ordered GaSe0.5S0.5, neutral S-on-Se antisite (S_Se) in a sheet, 36-atom simulation cell / PW91 (remark: doubtful) / ionisation energy: 5.91 eV
tetragonal ordered Mg0.75Zn0.25O (space group I4/mmm), (100) surface, t_film = 4.3 Å / rigid-ion Morse (force field) / surface energy σ: 1.07 J m-2
monoclinic Sn2Ge2Te3Se (space group Pm) / rev-vdW-DF2 / mixing energy relative to SnGeSe2 and SnGeTe2 in the Pmn21 structure: 16.36 meV atom⁻¹
rock salt lead telluride, (110) surface, t_film = 4.6 Å / revPBE (remark: doubtful: it includes the strain energy of another functional's geometry) / surface energy σ: 0.08 J m-2
HfZrNb2O8 (space group P422), neutral Nb vacancy, 24-atom cell / DFT-PBE / average outward movement of the atoms coordinating the defect site: 0.544 Å / largest displacement of a host atom: 0.573 Å
cubic Zn2CuY (space group Fm-3m) / PW91 / computed electronic band gap: 0.00 eV
trigonal Zn5MgO6 (space group P3m1), F atom occupying an O lattice site (F_O) (site 2 of 6), 1 out of 18 / DFT-PBE / computed width of the largest electronic gap close to EF: 0.807 eV / computed energy gap between occupied and unoccupied states: 0.000 eV
monoclinic TaMnO4 (space group C2/m) / PET-OMat-S (machine-learned potential) / G_VRH: 57.46 GPa / E_Hill: 152.5 GPa / maximum zone-centre vibrational frequency of the computational cell: 860.0 cm⁻¹ / ν (Hill average): 0.327 / aggregate compressional wave velocity VP: 5.985 km/s / transverse wave speed cT in a polycrystalline solid: 3.034 km/s
bismuth telluride (Bi2Te3), sheet / DFT-r2SCAN / CBM depth below vacuum: 4.40 eV
orthorhombic ordered In0.5Ga0.5N (space group Pmc21), (010) surface, t_film = 17.7 Å / DFT-PBE / ionisation energy: 5.10 eV
trigonal AlIn2P3 (space group P-3m1), neutral P vacancy (V_P) (next to 3 Al and 3 In), supercell size: 24 atoms, reference: pure elements / PET-MAD-S 1.6 (machine-learned potential) / defect formation enthalpy ΔHf: 0.19 eV
Ni2ZnCu (space group Fm-3m), (110) surface, 8.0 Å film / DFT-PBE (remark: doubtful: it includes the strain energy of another functional's geometry) / surface energy σ: 1.57 J m-2
tetragonal Li4NF (space group I41/a) / DFT-PBEsol / a-axis lattice constant: 4.832 Å / cell parameter along the c axis: 9.838 Å / ρ: 1.757 g/cm3 / mean distance to the closest neighbouring atom: 1.919 Å / minimum interatomic distance: 1.901 Å
zinc blende Sn0.5Ge0.5, (110) surface, H-terminated 4.4 Å slab / DFT-PBE / surface formation energy with respect to the bulk and H2 molecules: 0.387 J m-2
monoclinic GaB4P5 (space group Cm), Be atom occupying a B lattice site (Be_B) (site 2 of 4), 1 out of 12 / DFT-PBEsol / computed width of the largest electronic gap close to EF: 0.328 eV / computed energy gap between occupied and unoccupied states: 0.000 eV
antifluorite dirhodium phosphide, (111) surface, t_film = 9.5 Å / DFT-PBEsol / density of states within about 0.2 eV of the Fermi energy: 0.431 states/eV per atom
TiHf2NbO8 (space group C2/m) / DFT-r2SCAN (remark: doubtful) / density of states within about 0.4 eV of the Fermi energy: 0.333 states/eV per atom
sinoite (disilicon dinitride oxide) / HSEsol / computed minimum direct band gap: 6.474 eV
CoNiCu (space group I4mm), (110) surface, 8.7 Å film / DFT-PBE / net magnetization: 0.79 μ_B/atom
SnSSe, Cl atom occupying a S lattice site (Cl_S) in a sheet, doped with 14.3% chlorine / DFT-HSE06 / computed width of the largest electronic gap close to EF: 1.604 eV / computed energy gap between occupied and unoccupied states: 0.000 eV / largest local magnetic moment (spin contribution): 0.097 μ_B
Bi2SeSI2 (space group Pmc21) / DFT (LDA) / effective mass of electrons: 0.28 m0
trigonal ordered In0.75Ga0.25Se (space group P3m1), Sn atom occupying a Ga lattice site (Sn_Ga), 1 out of 4 / PBE+D3(BJ) (remark: doubtful: the moment doesn't fit the electron count, so bands are partly filled on this k-mesh) / net spin magnetization integrated over the cell: 0.556 μ_B / largest local magnetic moment (spin contribution): 0.078 μ_B
PdNiGeSi (space group Pm), neutral Ni vacancy (site 2 of 2), 32-atom cell / DFT-PBE / density of states within about 0.4 eV of the Fermi energy: 0.290 states/eV per atom
BeSiP2, (11-20) film, about 11 Å thick (on the ordered crystal's own axes) / LAK / CBM depth below vacuum: 5.05 eV